Calculated properties

formula; space group; system; method; remark; result
BaPdAlIn; #160; constrained to the BaPdZnIn lattice; r2SCAN meta-GGA; -; lowest q = 0 optical phonon frequency ν_opt (minus sign if imaginary) 71.79 cm-1
LiBC4P4; #215; -; r2SCAN meta-GGA; -; "density 1.115 g/cm^3; mean distance to the closest neighbouring atom 1.651 Å; a 6.561 Å; average distance from the P site to its first coordination shell 1.546 Å"
Sc2IrCu; #225; -; HSE06 hybrid DFT; without LO-TO splitting; highest-frequency Γ mode without LO–TO splitting 273 cm-1
SrYAl4; #216; (110) plane strained biaxially by -0.5%; r2SCAN meta-GGA; without LO-TO splitting; highest-frequency Γ mode without LO–TO splitting 351 cm-1
AgTlGeF6; P312; -4.5% biaxial strain in the (0001) plane; DD-r²SCANH; -; calculated Eg 7.7 eV
B3GaAlSb5; #160; -; r2SCAN meta-GGA; -; E_form 0.3 eV/atom
Cs2CdSeS; #46; -; r²SCAN+D3(BJ)-ATM; -; E_form -1.2 eV/atom
In2Au4SbBi; #69; -; PET-OMat-S (machine-learned potential); -; "G_Hill 8.94 GPa; Young's modulus E in the Hill approximation 25.54 GPa; Hill-averaged Poisson ratio 0.429; longitudinal wave velocity of the polycrystalline aggregate 2.504 km s⁻¹; shear sound speed (polycrystalline) 0.885 km s⁻¹; Debye temperature (elastic) 103.1 K"
HgPbS; P3m1; -; MS0; -; calculated Eg 0.6 eV
CdZn4Se2Te3; #160; -; Stillinger-Weber (force field); -; lowest q = 0 optical phonon frequency ν_opt (minus sign if imaginary) 37.34 cm-1
Mg3Cd2HgS6; #156; -; r2SCAN meta-GGA; -; mean atomic volume 24 A^3/atom
BaCu2As2; #129; -; HSE06 hybrid DFT; -; mean atomic volume 20 A^3/atom
NaCaLaBr6; #143; -; MS2; doubtful: it includes the strain energy of another functional's geometry; E_form -2.1 eV/atom
Co3NiGeSi3; #146; -; mBEEF; -; calculated Eg 0.0 eV
LaNiSb2; P4/nmm; +1% biaxial strain in the (110) plane, other dimensions held; HSE06 hybrid DFT; -; "density of states N(E) averaged over approximately EF ± 0.2 eV 0.413 states/eV per atom; E_strain 2.556 meV atom⁻¹; average in-plane stress (σxx + σyy)/2 (tensile > 0) 1.612 GPa"
Ba2SrMn2O8; #166; (0001) plane strained biaxially by +1.5%; DFT (PBEsol); -; lowest q = 0 optical phonon frequency ν_opt (minus sign if imaginary) -57.96 cm-1
Ti2IrSi5; #21; constrained to the Ti2IrAl5 lattice; HSE06 hybrid DFT; -; density of states N(E) averaged over approximately EF ± 0.2 eV 0.470 states/eV per atom
ScYPt2; #38; -; SCAN+rVV10; -; "density of states N(E) averaged over approximately EF ± 0.2 eV 0.705 states/eV per atom; mean Fermi velocity ⟨vF⟩ 4.301 10⁵ m/s"
Ta3Nb3Cd3Ag; #38; -; r²SCAN+SOC; -; E_form 0.1 eV/atom
BaMnSO; #11; -; N12-SX; -; net magnetic moment μ 0.0 Bohr magnetons per atom
ZrHf3N4; #139; -; DFT (PBEsol); -; "lowest q = 0 optical phonon frequency ν_opt (minus sign if imaginary) 115.5 cm-1; e-ph resistivity at room temperature (I ∥ ab) 11.14 μΩ cm; c-axis ρe-ph at room temperature 13.20 μΩ cm; λep 0.703; average distance an electron travels between collisions at room temperature 6.071 nm"
VSn2Se4Te2; #12; -; SCAN+rVV10; not the ground state; "density of states N(E) averaged over approximately EF ± 0.2 eV 0.527 states/eV per atom; near-EF spin polarization 28.58 %; largest atomic spin magnetic moment 2.046 Bohr magnetons"
Na3La3S3Te2Se; Cm; -; DFT (PBEsol); -; E_form -1.7 eV/atom
BaPt3Cu2; #191; -; AM05; -; mean atomic volume 18 A^3/atom